monoclinic Ta$_{2}$ScS$_{6}$ [C2/m, No. 12] was studied in a learned potential, on a structure that the potential relaxed and DFT didn't, where its equilibrium volume V$_{0}$ from ML force field relaxation only (no DFT relaxation) equals 20.27 Å3/atom, its MLIP formation energy (MLIP-relaxed structure, no DFT relaxation) equals -1.370 eV/atom and its ML-potential decomposition energy (negative if stable, structure relaxed by the potential and not by DFT) equals 45 meV/atom. Within a learned potential, on a structure that the potential relaxed and DFT didn't, Sc2HfAu3 [Pmma] is found to have an equilibrium volume V$_{0}$ from ML force field relaxation only (no DFT relaxation) of 18.88 Å3/atom, a MLIP formation energy (MLIP-relaxed structure, no DFT relaxation) of -0.701 eV/atom and a ML-potential decomposition energy (negative if stable, structure relaxed by the potential and not by DFT) of 35 meV/atom. Within a learned potential, on a structure that the potential relaxed and DFT didn't, rhombohedral Bi$_{2}$CaO$_{4}$ [R$\bar{3}$m, No. 166] is found to have an equilibrium volume V$_{0}$ from ML force field relaxation only (no DFT relaxation) of 14.92 Å3/atom, a MLIP formation energy (MLIP-relaxed structure, no DFT relaxation) of -1.637 eV/atom and a ML-potential decomposition energy (negative if stable, structure relaxed by the potential and not by DFT) of 197 meV/atom. Zr2Nb12N [P4mm] was studied in a learned potential, on a structure that the potential relaxed and DFT didn't, where its equilibrium volume V$_{0}$ from ML force field relaxation only (no DFT relaxation) equals 17.45 Å3/atom, its MLIP formation energy (MLIP-relaxed structure, no DFT relaxation) equals -0.243 eV/atom and its ML-potential decomposition energy (negative if stable, structure relaxed by the potential and not by DFT) equals 26 meV/atom. orthorhombic Bi$_{2}$Nd$_{6}$O$_{7}$ [Pccm, No. 49] was studied in a learned potential, on a structure that the potential relaxed and DFT didn't, where its equilibrium volume V$_{0}$ from ML force field relaxation only (no DFT relaxation) equals 20.00 Å3/atom, its MLIP formation energy (MLIP-relaxed structure, no DFT relaxation) equals -3.127 eV/atom and its ML-potential decomposition energy (negative if stable, structure relaxed by the potential and not by DFT) equals 52 meV/atom. Within a learned potential, on a structure that the potential relaxed and DFT didn't, hexagonal V$_{6}$HfLi$_{2}$N$_{9}$ [P6$_{3}$/mcm, No. 193] is found to have an equilibrium volume V$_{0}$ from ML force field relaxation only (no DFT relaxation) of 8.79 Å3/atom, a MLIP formation energy (MLIP-relaxed structure, no DFT relaxation) of -1.113 eV/atom and a ML-potential decomposition energy (negative if stable, structure relaxed by the potential and not by DFT) of 52 meV/atom. Within a learned potential, on a structure that the potential relaxed and DFT didn't, ScZr4N4H [I4/m] is found to have an equilibrium volume V$_{0}$ from ML force field relaxation only (no DFT relaxation) of 11.77 Å3/atom, a MLIP formation energy (MLIP-relaxed structure, no DFT relaxation) of -1.611 eV/atom and a ML-potential decomposition energy (negative if stable, structure relaxed by the potential and not by DFT) of 91 meV/atom. Pd5SnGe2 [I4/mcm] was studied in a learned potential, on a structure that the potential relaxed and DFT didn't, where its equilibrium volume V$_{0}$ from ML force field relaxation only (no DFT relaxation) equals 15.30 Å3/atom, its MLIP formation energy (MLIP-relaxed structure, no DFT relaxation) equals -0.533 eV/atom and its ML-potential decomposition energy (negative if stable, structure relaxed by the potential and not by DFT) equals 79 meV/atom. Within a learned potential, on a structure that the potential relaxed and DFT didn't, orthorhombic CrBeF$_{4}$ [Pnma, No. 62] is found to have an equilibrium volume V$_{0}$ from ML force field relaxation only (no DFT relaxation) of 12.02 Å3/atom, a MLIP formation energy (MLIP-relaxed structure, no DFT relaxation) of -3.093 eV/atom and a ML-potential decomposition energy (negative if stable, structure relaxed by the potential and not by DFT) of 23 meV/atom. hexagonal Nb$_{6}$LaS$_{8}$ [P$\bar{6}$, No. 174] was studied in a learned potential, on a structure that the potential relaxed and DFT didn't, where its equilibrium volume V$_{0}$ from ML force field relaxation only (no DFT relaxation) equals 17.41 Å3/atom, its MLIP formation energy (MLIP-relaxed structure, no DFT relaxation) equals -1.355 eV/atom and its ML-potential decomposition energy (negative if stable, structure relaxed by the potential and not by DFT) equals 72 meV/atom. Within a learned potential, on a structure that the potential relaxed and DFT didn't, orthorhombic Sr$_{3}$N$_{10}$H$_{8}$ [Pbam, No. 55] is found to have an equilibrium volume V$_{0}$ from ML force field relaxation only (no DFT relaxation) of 12.81 Å3/atom, a MLIP formation energy (MLIP-relaxed structure, no DFT relaxation) of -0.372 eV/atom and a ML-potential decomposition energy (negative if stable, structure relaxed by the potential and not by DFT) of 122 meV/atom. Within a learned potential, on a structure that the potential relaxed and DFT didn't, orthorhombic VNb$_{2}$O$_{4}$ [Pbcn, No. 60] is found to have an equilibrium volume V$_{0}$ from ML force field relaxation only (no DFT relaxation) of 10.92 Å3/atom, a MLIP formation energy (MLIP-relaxed structure, no DFT relaxation) of -2.377 eV/atom and a ML-potential decomposition energy (negative if stable, structure relaxed by the potential and not by DFT) of 87 meV/atom. Within a learned potential, on a structure that the potential relaxed and DFT didn't, tetragonal Sn$_{2}$BaF$_{4}$ [P4/nmm, No. 129] is found to have an equilibrium volume V$_{0}$ from ML force field relaxation only (no DFT relaxation) of 20.96 Å3/atom, a MLIP formation energy (MLIP-relaxed structure, no DFT relaxation) of -2.732 eV/atom and a ML-potential decomposition energy (negative if stable, structure relaxed by the potential and not by DFT) of 114 meV/atom. Within a learned potential, on a structure that the potential relaxed and DFT didn't, rhombohedral IrNb$_{2}$C [R$\bar{3}$m, No. 166] is found to have an equilibrium volume V$_{0}$ from ML force field relaxation only (no DFT relaxation) of 13.78 Å3/atom, a MLIP formation energy (MLIP-relaxed structure, no DFT relaxation) of -0.518 eV/atom and a ML-potential decomposition energy (negative if stable, structure relaxed by the potential and not by DFT) of 152 meV/atom. cubic Rh$_{2}$Te [Fm$\bar{3}$m, No. 225] was studied in a learned potential, on a structure that the potential relaxed and DFT didn't, where its equilibrium volume V$_{0}$ from ML force field relaxation only (no DFT relaxation) equals 17.80 Å3/atom, its MLIP formation energy (MLIP-relaxed structure, no DFT relaxation) equals -0.184 eV/atom and its ML-potential decomposition energy (negative if stable, structure relaxed by the potential and not by DFT) equals 85 meV/atom. K2SeS4 [P41212] was studied in a learned potential, on a structure that the potential relaxed and DFT didn't, where its equilibrium volume V$_{0}$ from ML force field relaxation only (no DFT relaxation) equals 28.71 Å3/atom, its MLIP formation energy (MLIP-relaxed structure, no DFT relaxation) equals -0.682 eV/atom and its ML-potential decomposition energy (negative if stable, structure relaxed by the potential and not by DFT) equals 21 meV/atom.